## trigonal ZnHg2Se3 (11-20) surface in No. 156, 4.2 Å film
DFT-PBEsol results
surface energy: 0.18 J/m²

## orthorhombic Ga3In2AsSb4 (100) surface in No. 44, 4.4 Å film
PET-OMAD-S (machine-learned potential) results
surface energy: 0.42 J/m²